DFT-r2SCAN predicts that Bi substituting for Si (site 2 of 2) in Pd2Si (P31m) (1 in 9) (remark: doubtful) has a substitution energy of 3.02 eV.
DFT-PBEsol predicts that MgCdTe2 (R3m) has an atomic volume of 33.6 A^3/atom.
PBE+D3(BJ) gives HfSeTe (P3m1) a lattice parameter along the a axis of 3.793 Å, a lattice constant c of 6.376 Å, a D_calc of 8.048 g/cm3, a mean nearest-neighbour distance of 2.732 Å and a mean interlayer spacing ⟨d⟩ of 6.376 Å.
DFT (LDA) gives a sheet of As2Se3 (R-3m) (1 layer) a cleavage energy of 0.27 J/m2.